Calculated properties

formula, space group, functional, birefringence δ, refractive index
rhombohedral K4HgSb2, R-3m, "r2SCAN, of the electrons alone, at long wavelengths", 0.555, 2.220